Simulation summary

hexagonal BaFe2O4 (No. 182) by r²SCAN => D_calc 4.63 g/cm^3, E_coh per atom 5.40 eV per atom [experiment: BaFe2O4 (hexagonal, P63/mmc): density 4.78 g/cm³ (298 K, X-ray)]
trigonal Li4EuYbO4 (No. 164) by r²SCAN => D_calc 6.30 g/cm^3, formation energy ΔE_cp relative to the most competing phases 72 meV atom⁻¹, E_coh per atom 4.55 eV per atom, density of states at the Fermi energy 0.36 per eV per atom
monoclinic CrMo2S4 (No. 12) by r2SCAN+rVV10 => maximum local magnetic moment 2.97 μ_B, volume magnetization μ_0M 0.00 T, Fermi-level spin polarization magnitude 0.0 %, magnetic energy difference ΔE = E_other − E_FM (lowest-energy other order) -58 meV per magnetic atom
orthorhombic AcInNb2O7 (No. 38) by HSE06 => theoretical energy gap 1.72 eV
orthorhombic NbBr3 (No. 59) by r2SCAN+D4 => maximum local magnetic moment 0.60 μ_B, volume magnetization μ_0M 0.00 T, magnetic energy difference ΔE = E_other − E_FM (lowest-energy other order) -6 meV per magnetic atom
rhombohedral Mo3SbS3 (No. 148) by r2SCAN+rVV10 => magnetic moment 0.00 μB per atom
ZnSiTe3 (C222) by vdW-DF3-opt2 => D_calc 5.14 g/cm^3
hexagonal Th7Au3 (No. 186) by r²SCAN => magnetic moment 0.00 μB per atom
K2Sn2S5 (C2/c) by r2SCAN+rVV10 => D_calc 3.36 g/cm^3, E_coh per atom 3.62 eV per atom [experiment: density 3.35 g/cm³ (monoclinic, X-ray)]
hexagonal CsVTe3 (No. 194) by PBE => heat of formation -0.53 eV per atom
hexagonal KBeSb (No. 187) by r²SCAN => theoretical energy gap 0.95 eV
hexagonal Er2WOs3 (No. 194) by PBE => shear elastic modulus 45 GPa, E 126 GPa